formula; space group; system; functional; remark; result; measured
TlInP2; R3m; (11-20) surface plane, 4.3 Å film; PBE; -; "mean NN distance 2.540 Å; slab thickness between the outermost nuclei 2.688 Å; minimum interatomic distance 2.515 Å"; -
LaIn3; Pm-3m; (111) surface plane, 5.4 Å film; LDA; -; work function φ 3.65 eV; -
ordered Hf0.25Zr0.75O2; I-42m; bismuth at the zirconium position (Bi_Zr) (site 1 of 2), 16.7% Bi; PBE; -; "total spin magnetic moment of the cell 0.999 μB; highest spin moment of any atom 0.166 μB"; -
HfSSe; P2/m; atomically thin sheet, 1 layer; r²SCAN+D3(BJ); -; energy of cleavage 0.32 J m-2; -
CuAu-type In0.5Ga0.5P; -; -; PBE0@PBE; -; computed Eg 2.11 eV; In0.5Ga0.5P (alloy, F-43m): band gap 1.92 eV (298 K, totally disordered alloy, near 1:1 Ga:In)
alpha-SnO; P4/nmm; -; r²SCAN+D3(BJ); doubtful: the gap is so narrow that the bands may be crossed or inverted; computed direct band gap 2.206 eV; smallest direct gap 2.5 eV
ZnSiSb2; P3m1; gallium at the silicon position (Ga_Si), 11.1% Ga; LDA; -; DOS near EF (about ±0.4 eV) 0.245 states/eV per atom; -
Ru; -; (0001)-oriented slab, about 9 Å thick, with Pt for the outermost Ru; PBE; -; DOS near EF (about ±0.2 eV) 0.989 states/eV per atom; -
ordered Mg0.75Zn0.25O; P4/mmm; (110) surface plane, 10.7 Å film; PBE; -; conduction band minimum below the vacuum level 2.51 eV; -
PdNi; R-3m; (10-10) surface, 5.4 Å film; PBEsol; -; work function φ 4.91 eV; -
A-type La2O3; -; barium at the lanthanum position (Ba_La), 1 in 12; WC; -; "total spin magnetic moment of the cell 0.991 μB; highest spin moment of any atom 0.089 μB"; -
MgZnNF; P-6m2; (11-20) surface plane, 7.0 Å film; PW91; -; conduction band minimum below the vacuum level 3.25 eV; -
ordered W0.5Mo0.5Se2; P-6m2; bismuth at the selenium position (Bi_Se) (next to 3 W), 1 in 16; PBEsol; doubtful; "total spin magnetic moment of the cell 0.000 μB; highest spin moment of any atom 0.000 μB"; -
InP; -; (110)-oriented slab, about 8 Å thick, with Y for the outermost In; PBE; -; conduction band minimum below the vacuum level 3.85 eV; -
Al2Cu; Immm; (001) surface plane, 16.6 Å film; PBEsol; -; surface energy γ 1.13 J m-2; -
Mn3Zn2Al; P4/mmm; (110) surface plane, 3.9 Å film; AM05; -; net magnetic moment μ 1.82 μ_B/atom; -